compound	symmetry	system	method	remark	ΔH$_f$ [eV per atom]
BaAg$_2$SnTeS$_2$Se	P1	-	r2SCAN	-	-0.83
ordered Ta$_{0.5}$Nb$_{0.5}$Co$_2$	P6$_3$mc	ferromagnetic configuration	PBEsol	-	-0.23
CrMoB4	P6/mmm	-	r2SCAN	doubtful	-0.32
PbCdSnSe$_3$	P3m1	-	HSE06	-	-0.53
Rb$_2$ZnGeSe$_4$	P4/nbm	-	WC	doubtful: it includes the strain energy of another functional's geometry	-0.77
LaNiAs	P6$_3$/mmc	-	PET-OMat-S (machine-learned potential)	-	-1.08
CdZn7Se8	P3m1	-	HSE06	-	-0.84
CaPt2AlGa	P4/nmm	-	PBEsol	-	-0.95